DFT results

According to r²SCAN, Ta41Si23 [#89] has a formation energy from the elements of -0.62 eV/atom.

According to r²SCAN, Ti7O13 [#12] has a formation energy from the elements of -3.28 eV/atom. Experimentally, Ti7O13 (P-1) has a formation enthalpy of -6178 kJ/mol (298 K).